First-principles data

r²SCAN+U run on MgMn5O8 (I-4m2) finished: single-axis rms displacement u_rms (Mg, 0 K) = 0.050 angstrom, single-axis rms displacement u_rms (Mn, 0 K) = 0.040 angstrom, single-axis rms displacement u_rms (O, 0 K) = 0.054 angstrom
DFT-r2SCAN run on Tm2Ru2O7 (Fd-3m, cubic) finished: single-axis rms displacement u_rms (Tm, 0 K) = 0.032 angstrom, single-axis rms displacement u_rms (Ru, 0 K) = 0.029 angstrom, single-axis rms displacement u_rms (O, 0 K) = 0.053 angstrom